DFT results

r²SCAN predicts that MgCd4STe4 (Cm) has a harmonic mean of the directional hole effective masses of 0.279 mₑ.
r²SCAN predicts that LiAlTiSe4 (I-4) has a median energy of optical excitations of 4.392 eV.
r²SCAN predicts that BaPb3 (R-3m) (-1.6% biaxial strain in the (0001) plane) has a lattice constant a of 7.303 Å, a c of 26.06 Å, a ρ of 9.421 g/cm^3, a mean NN distance of 3.375 Å, a minimum distance from Pb to its nearest neighbors of 3.176 Å and a distance from lead to the furthest atom in its first coordination sphere of 4.127 Å. In experiments on unstrained BaPb3 (Mg3In type, R-3m), the density is 9.62 g/cm³ (single crystal, X-ray density, single-crystal X-ray diffraction). In experiments on unstrained BaPb3 (hR9, R-3m), a = 7.287, c = 25.77 Å.
GGA-PBEsol gives InSeO3F (P-1) an atomic volume of 14 A^3/atom.